{"formula": "lithium and hafnium co-doped zinc blende GaN, 12.5 at.% Li and 25 at.% Hf on the cation sublattice", "case": "zero external stress, random alloy modelled by one Ga30Hf12Li6N48 SQS", "xc": "LDA", "remark": "not checked against measurements", "ΔE vs. wurtzite (B4) [meV per formula unit]": 97.6}
{"formula": "rock salt AlN with Si on 2.08% of the cation sites and C on 2.08% of the anion sites", "case": "stress-free, one quasi-random Al47SiCN47 cell", "xc": "r2SCAN+rVV10", "remark": "this method missed its lab check", "ΔE vs. wurtzite (B4) [meV per formula unit]": 328.3}
{"formula": "Ca-Hf co-doped h-BN-like Al0.67Sc0.33N (8.33% Ca, 8.33% Hf of cation sites), constrained to be planar", "case": "zero external stress, random alloy modelled by one Al24Sc16Hf4Ca4N48 SQS", "xc": "HSE06 on r2SCAN+rVV10 geometries", "remark": "not checked against measurements", "ΔE vs. wurtzite (B4) [meV per formula unit]": 51.5}
{"formula": "Li-P co-doped h-BN-like GaN (12.5% Li, 12.5% P of cation sites), constrained to be planar", "case": "zero external stress, random alloy modelled by one Ga36Li6P6N48 SQS", "xc": "LDA", "remark": "not checked against measurements", "ΔE vs. wurtzite (B4) [meV per formula unit]": 338.4}